crystal	case	theory	instantaneous restoring force experienced by Mg at time 125.96 fs [eV/Å]
initially bare MgO(100), then modified (O replaced by 2 Cl: 5.7 per nm²)	recoil ejection of Mg from the surface, kick along the outward normal to the Mg atom, which has 6 Mg-Cl bonds to the surface and lies 1.42 Å below the highest atom, 1.41 nm² cell at 0 K, one trajectory after a recoil of 11.52 eV	r2SCAN molecular dynamics	0.32